With MS-B86bl, we obtain for CuSiSO2 (Pmc21) (at 4 GPa) (remark: doubtful) a net magnetization of 0.08 Bohr magnetons per atom.